First-principles data

With r2SCAN, we obtain for the (100) surface of TaNb12Al3 (Pmmm) a surface energy per unit area of 2.33 J m⁻².
With r2SCAN+rVV10, we obtain for a (010)-oriented surface of InO(OH) (Pmn21) a surface energy per unit area of 1.08 J m⁻².
With r2SCAN+rVV10, we obtain for MnNi6As (100) (P4/mmm) a surface energy per unit area of 2.11 J m⁻².
Calculations on the (230) surface of Mg2GaAsN4 (Pmn21) with r2SCAN yield a surface energy per unit area of 1.52 J m⁻².